Simulation summary

CuPd2S4 (space group Fd-3m) by r2SCAN meta-GGA -> mean Bader effective charge QB of Cu 0.61 e, mean Bader effective charge QB of Pd 0.58 e, mean Bader effective charge QB of S -0.44 e
BiFe2OsO8 (space group Cmmm) by r²SCAN+U -> mean Bader effective charge QB of Bi 2.42 e, mean Bader effective charge QB of Fe 1.95 e, mean Bader effective charge QB of Os 2.49 e, mean Bader effective charge QB of O -1.10 e
Zr4Ga2CN (space group P-3m1) by r2SCAN meta-GGA -> mean Bader effective charge QB of Zr 1.60 e, mean Bader effective charge QB of Ga -1.12 e, mean Bader effective charge QB of C -2.19 e, mean Bader effective charge QB of N -1.98 e
ThBC (space group P4122) by r2SCAN meta-GGA -> mean Bader effective charge QB of Th 2.08 e, mean Bader effective charge QB of B 0.25 e, mean Bader effective charge QB of C -2.32 e